Simulation summary

Q: What does rev-vdW-DF2 give for the vanadium tungsten boride VWB₄ (space group Pmmm) (remark: doubtful: it includes the strain energy of another functional's geometry)?
A: The mixing energy relative to VB₂ and WB₂ in the P6/mmm structure is -6.664 meV/atom.